Ga2AlN3 in Cm; GGA-PBEsol; distance from gallium to the closest atom in its first coordination shell 1.932 Å; largest Ga–ligand distance in the first coordination shell 1.966 Å